First-principles data

CsZnF<sub>3</sub> [R-3m]; PBE; average volume per atom 18 A^3/atom